We ran DFT-PBEsol on the (001) rock-salt hafnium nitride surface (11.2-Å-thick slab) and found that its specific surface energy is 1.72 J/m2. When the (100) MnFeGe4 surface in No. 97 (11.7-Å-thick slab) is calculated with DFT-PBEsol, the specific surface energy is 1.71 J/m2. We ran DFT (LDA) on the (001) monoclinic lanthanum tantalate surface (11.4-Å-thick slab) and found that its specific surface energy is 1.15 J/m2. We ran PET-OMAD-S (machine-learned potential) on the (11-20) HfWVC3 surface in No. 156 (9.4-Å-thick slab) and found that its specific surface energy is 3.11 J/m2. We ran DFT-PBEsol on the (100) surface of MgSiO3 in C2/m (6.3 Å film) (remark: doubtful: it includes the strain energy of another functional's geometry) and found that its specific surface energy is 0.26 J/m2. When the (10-10) surface of InGaAl2O6 in P-3m1 (8.2 Å film) is calculated with PET-MAD-S 1.6+D3(BJ) (machine-learned potential), the specific surface energy is 1.42 J/m2. When the (11-20) AgGaSbCl surface in No. 160 (8.7-Å-thick slab) is calculated with PBE+rVV10L (remark: doubtful: it includes the strain energy of another functional's geometry), the specific surface energy is 0.30 J/m2. We ran r2SCAN+D3(BJ)-ATM on the (100) Li2VAlO4 surface in No. 59 (10.1-Å-thick slab) (remark: doubtful: it includes the strain energy of another functional's geometry) and found that its specific surface energy is 0.91 J/m2.